Computed values

## melt-quenched amorphous H5N53.5Si41.5 (ρ = 2.8 g/cm³)
r²SCAN+rVV10 results
remark: a learned potential made the glass; this method failed its lab check; its conductivities tend to be low
thermal conductivity (Allen-Feldman, 600 K): 1.73 W m-1 K-1

## melt-quenched amorphous SiO2-TiO2 (molar ratio 85:15)
r²SCAN+rVV10 results
remark: a learned potential made the glass; this method failed its lab check; its conductivities tend to be low
thermal conductivity (Allen-Feldman, 100 K): 0.468 W m-1 K-1
thermal conductivity (Allen-Feldman, 150 K): 0.635 W m-1 K-1
thermal conductivity (Allen-Feldman, 200 K): 0.748 W m-1 K-1
thermal conductivity (Allen-Feldman, 250 K): 0.829 W m-1 K-1
thermal conductivity (Allen-Feldman, 400 K): 0.975 W m-1 K-1
thermal conductivity (Allen-Feldman, 500 K): 1.03 W m-1 K-1

## melt-quenched amorphous Se45Ge30As25
r²SCAN+rVV10 results
remark: a learned potential made the glass; this method failed its lab check; its conductivities tend to be low
thermal conductivity (Allen-Feldman, 600 K): 0.170 W m-1 K-1

## melt-quenched amorphous C86Si14 (ρ = 2.737 g/cm³)
r²SCAN+rVV10 results
remark: a learned potential made the glass; this method failed its lab check; its conductivities tend to be low
thermal conductivity (Allen-Feldman, 100 K): 0.444 W m-1 K-1
thermal conductivity (Allen-Feldman, 150 K): 0.763 W m-1 K-1
thermal conductivity (Allen-Feldman, 200 K): 1.05 W m-1 K-1
thermal conductivity (Allen-Feldman, 250 K): 1.29 W m-1 K-1
thermal conductivity (Allen-Feldman, 400 K): 1.76 W m-1 K-1
thermal conductivity (Allen-Feldman, 500 K): 1.94 W m-1 K-1

## melt-quenched amorphous Bi2O3-Ga2O3-TeO2 (molar ratio 40.4:35.1:24.6)
r²SCAN+rVV10 results
remark: a learned potential made the glass; this method failed its lab check; its conductivities tend to be low
thermal conductivity (Allen-Feldman, 100 K): 0.274 W m-1 K-1
thermal conductivity (Allen-Feldman, 150 K): 0.354 W m-1 K-1
thermal conductivity (Allen-Feldman, 200 K): 0.411 W m-1 K-1
thermal conductivity (Allen-Feldman, 250 K): 0.450 W m-1 K-1
thermal conductivity (Allen-Feldman, 400 K): 0.513 W m-1 K-1
thermal conductivity (Allen-Feldman, 500 K): 0.533 W m-1 K-1

## amorphous Si51Al38P11 oxide
r²SCAN+rVV10 results
remark: a learned potential made the glass; this method failed its lab check; its conductivities tend to be low
thermal conductivity (Allen-Feldman, 100 K): 0.456 W m-1 K-1
thermal conductivity (Allen-Feldman, 150 K): 0.648 W m-1 K-1
thermal conductivity (Allen-Feldman, 200 K): 0.785 W m-1 K-1
thermal conductivity (Allen-Feldman, 250 K): 0.885 W m-1 K-1
thermal conductivity (Allen-Feldman, 400 K): 1.06 W m-1 K-1
thermal conductivity (Allen-Feldman, 500 K): 1.12 W m-1 K-1

## melt-quenched amorphous Hf0.88Al0.12O0.78N0.78
r²SCAN+rVV10 results
remark: a learned potential made the glass; this method failed its lab check; its conductivities tend to be low
thermal conductivity (Allen-Feldman, 600 K): 0.961 W m-1 K-1

## melt-quenched amorphous Te43Si37Sb20
r²SCAN+rVV10 results
remark: a learned potential made the glass; this method failed its lab check; its conductivities tend to be low
thermal conductivity (Allen-Feldman, 100 K): 0.117 W m-1 K-1
thermal conductivity (Allen-Feldman, 150 K): 0.123 W m-1 K-1
thermal conductivity (Allen-Feldman, 200 K): 0.126 W m-1 K-1
thermal conductivity (Allen-Feldman, 250 K): 0.128 W m-1 K-1
thermal conductivity (Allen-Feldman, 400 K): 0.129 W m-1 K-1
thermal conductivity (Allen-Feldman, 500 K): 0.130 W m-1 K-1

## melt-quenched amorphous ZrO2-MgO (molar ratio 57:43)
r²SCAN+rVV10 results
remark: a learned potential made the glass; this method failed its lab check; its conductivities tend to be low
thermal conductivity (Allen-Feldman, 100 K): 0.488 W m-1 K-1
thermal conductivity (Allen-Feldman, 150 K): 0.713 W m-1 K-1
thermal conductivity (Allen-Feldman, 200 K): 0.874 W m-1 K-1
thermal conductivity (Allen-Feldman, 250 K): 0.984 W m-1 K-1
thermal conductivity (Allen-Feldman, 400 K): 1.15 W m-1 K-1
thermal conductivity (Allen-Feldman, 500 K): 1.20 W m-1 K-1

## amorphous C95H5 at 3.084 g/cm³
r²SCAN+rVV10 results
remark: a learned potential made the glass; the glass is under strong stress; this method failed its lab check; its conductivities tend to be low
thermal conductivity (Allen-Feldman, 600 K): 3.68 W m-1 K-1

## melt-quenched amorphous SiO2-MgO (molar ratio 55:45)
r²SCAN+rVV10 results
remark: a learned potential made the glass; this method failed its lab check; its conductivities tend to be low
thermal conductivity (Allen-Feldman, 100 K): 0.489 W m-1 K-1
thermal conductivity (Allen-Feldman, 150 K): 0.708 W m-1 K-1
thermal conductivity (Allen-Feldman, 200 K): 0.858 W m-1 K-1
thermal conductivity (Allen-Feldman, 250 K): 0.961 W m-1 K-1
thermal conductivity (Allen-Feldman, 400 K): 1.13 W m-1 K-1
thermal conductivity (Allen-Feldman, 500 K): 1.19 W m-1 K-1

## melt-quenched amorphous Ta2O5-ZrO2 (molar ratio 78.6:21.4)
r²SCAN+rVV10 results
remark: a learned potential made the glass; this method failed its lab check; its conductivities tend to be low
thermal conductivity (Allen-Feldman, 100 K): 0.364 W m-1 K-1
thermal conductivity (Allen-Feldman, 150 K): 0.489 W m-1 K-1
thermal conductivity (Allen-Feldman, 200 K): 0.579 W m-1 K-1
thermal conductivity (Allen-Feldman, 250 K): 0.646 W m-1 K-1
thermal conductivity (Allen-Feldman, 400 K): 0.761 W m-1 K-1
thermal conductivity (Allen-Feldman, 500 K): 0.800 W m-1 K-1

## melt-quenched amorphous GeO2-Ga2O3-SnO2-WO3 (molar ratio 34.3:14.3:28.6:22.9)
r²SCAN+rVV10 results
remark: a learned potential made the glass; this method failed its lab check; its conductivities tend to be low
thermal conductivity (Allen-Feldman, 600 K): 0.632 W m-1 K-1

## amorphous Si48Te52
r²SCAN+rVV10 results
remark: a learned potential made the glass; this method failed its lab check; its conductivities tend to be low
thermal conductivity (Allen-Feldman, 600 K): 0.146 W m-1 K-1

## melt-quenched amorphous Hf0.6Al0.4O0.88N0.61
r²SCAN+rVV10 results
remark: a learned potential made the glass; this method failed its lab check; its conductivities tend to be low
thermal conductivity (Allen-Feldman, 600 K): 0.955 W m-1 K-1

## melt-quenched amorphous As38Se36Te26
r²SCAN+rVV10 results
remark: a learned potential made the glass; this method failed its lab check; its conductivities tend to be low
thermal conductivity (Allen-Feldman, 600 K): 0.134 W m-1 K-1

## melt-quenched amorphous B52H17N21Si10 (ρ = 1.729 g/cm³)
r²SCAN+rVV10 results
remark: a learned potential made the glass; this method failed its lab check; its conductivities tend to be low
thermal conductivity (Allen-Feldman, 600 K): 0.973 W m-1 K-1

## amorphous Ge17Sb11Te72
r²SCAN+rVV10 results
remark: a learned potential made the glass; this method failed its lab check; its conductivities tend to be low
thermal conductivity (Allen-Feldman, 100 K): 0.126 W m-1 K-1
thermal conductivity (Allen-Feldman, 150 K): 0.130 W m-1 K-1
thermal conductivity (Allen-Feldman, 200 K): 0.131 W m-1 K-1
thermal conductivity (Allen-Feldman, 250 K): 0.132 W m-1 K-1
thermal conductivity (Allen-Feldman, 400 K): 0.133 W m-1 K-1
thermal conductivity (Allen-Feldman, 500 K): 0.133 W m-1 K-1

## amorphous Ge36Sb34Te30
r²SCAN+rVV10 results
remark: a learned potential made the glass; this method failed its lab check; its conductivities tend to be low
thermal conductivity (Allen-Feldman, 600 K): 0.171 W m-1 K-1

## melt-quenched amorphous Si0.78Al0.22O0.33N1.04
r²SCAN+rVV10 results
remark: a learned potential made the glass; this method failed its lab check; its conductivities tend to be low
thermal conductivity (Allen-Feldman, 600 K): 1.73 W m-1 K-1

## melt-quenched amorphous Se55Sb27As18
r²SCAN+rVV10 results
remark: a learned potential made the glass; this method failed its lab check; its conductivities tend to be low
thermal conductivity (Allen-Feldman, 100 K): 0.146 W m-1 K-1
thermal conductivity (Allen-Feldman, 150 K): 0.155 W m-1 K-1
thermal conductivity (Allen-Feldman, 200 K): 0.158 W m-1 K-1
thermal conductivity (Allen-Feldman, 250 K): 0.160 W m-1 K-1
thermal conductivity (Allen-Feldman, 400 K): 0.162 W m-1 K-1
thermal conductivity (Allen-Feldman, 500 K): 0.163 W m-1 K-1

## melt-quenched amorphous Si0.94Mg0.06O0.38N1.04
r²SCAN+rVV10 results
remark: a learned potential made the glass; this method failed its lab check; its conductivities tend to be low
thermal conductivity (Allen-Feldman, 600 K): 1.58 W m-1 K-1

## melt-quenched amorphous Ge34Se31As26Te9
r²SCAN+rVV10 results
remark: a learned potential made the glass; this method failed its lab check; its conductivities tend to be low
thermal conductivity (Allen-Feldman, 600 K): 0.175 W m-1 K-1

## melt-quenched amorphous Sb53Se47
r²SCAN+rVV10 results
remark: a learned potential made the glass; this method failed its lab check; its conductivities tend to be low
thermal conductivity (Allen-Feldman, 100 K): 0.161 W m-1 K-1
thermal conductivity (Allen-Feldman, 150 K): 0.171 W m-1 K-1
thermal conductivity (Allen-Feldman, 200 K): 0.174 W m-1 K-1
thermal conductivity (Allen-Feldman, 250 K): 0.176 W m-1 K-1
thermal conductivity (Allen-Feldman, 400 K): 0.178 W m-1 K-1
thermal conductivity (Allen-Feldman, 500 K): 0.179 W m-1 K-1

## amorphous Hf45Si34Al11Y10 oxide
r²SCAN+rVV10 results
remark: a learned potential made the glass; this method failed its lab check; its conductivities tend to be low
thermal conductivity (Allen-Feldman, 100 K): 0.351 W m-1 K-1
thermal conductivity (Allen-Feldman, 150 K): 0.479 W m-1 K-1
thermal conductivity (Allen-Feldman, 200 K): 0.573 W m-1 K-1
thermal conductivity (Allen-Feldman, 250 K): 0.642 W m-1 K-1
thermal conductivity (Allen-Feldman, 400 K): 0.762 W m-1 K-1
thermal conductivity (Allen-Feldman, 500 K): 0.802 W m-1 K-1

## amorphous Si69Mg31 oxynitride with 64% N
r²SCAN+rVV10 results
remark: a learned potential made the glass; this method failed its lab check; its conductivities tend to be low
thermal conductivity (Allen-Feldman, 100 K): 0.499 W m-1 K-1
thermal conductivity (Allen-Feldman, 150 K): 0.778 W m-1 K-1
thermal conductivity (Allen-Feldman, 200 K): 0.983 W m-1 K-1
thermal conductivity (Allen-Feldman, 250 K): 1.13 W m-1 K-1
thermal conductivity (Allen-Feldman, 400 K): 1.39 W m-1 K-1
thermal conductivity (Allen-Feldman, 500 K): 1.47 W m-1 K-1

## melt-quenched amorphous SiO2-Al2O3-HfO2 (molar ratio 43.6:21.2:35.2)
r²SCAN+rVV10 results
remark: a learned potential made the glass; this method failed its lab check; its conductivities tend to be low
thermal conductivity (Allen-Feldman, 600 K): 0.959 W m-1 K-1

## amorphous Ta68Zr18Al14 oxide
r²SCAN+rVV10 results
remark: a learned potential made the glass; this method failed its lab check; its conductivities tend to be low
thermal conductivity (Allen-Feldman, 600 K): 0.882 W m-1 K-1

## melt-quenched amorphous SnO2-ZnO-SiO2-Ga2O3 (molar ratio 33.5:32.4:25.9:8.1)
r²SCAN+rVV10 results
remark: a learned potential made the glass; this method failed its lab check; its conductivities tend to be low
thermal conductivity (Allen-Feldman, 600 K): 0.781 W m-1 K-1

## melt-quenched amorphous Ta2O5-SiO2-HfO2 (molar ratio 28.2:39.7:32.1)
r²SCAN+rVV10 results
remark: a learned potential made the glass; this method failed its lab check; its conductivities tend to be low
thermal conductivity (Allen-Feldman, 600 K): 0.742 W m-1 K-1

## melt-quenched amorphous In2O3-Ga2O3 (36 mol% Ga2O3, balance In2O3)
r²SCAN+rVV10 results
remark: a learned potential made the glass; this method failed its lab check; its conductivities tend to be low
thermal conductivity (Allen-Feldman, 600 K): 0.910 W m-1 K-1

## melt-quenched amorphous Ta2O5-Y2O3-Al2O3 (molar ratio 59:22:19)
r²SCAN+rVV10 results
remark: a learned potential made the glass; this method failed its lab check; its conductivities tend to be low
thermal conductivity (Allen-Feldman, 100 K): 0.374 W m-1 K-1
thermal conductivity (Allen-Feldman, 150 K): 0.508 W m-1 K-1
thermal conductivity (Allen-Feldman, 200 K): 0.606 W m-1 K-1
thermal conductivity (Allen-Feldman, 250 K): 0.678 W m-1 K-1
thermal conductivity (Allen-Feldman, 400 K): 0.800 W m-1 K-1
thermal conductivity (Allen-Feldman, 500 K): 0.840 W m-1 K-1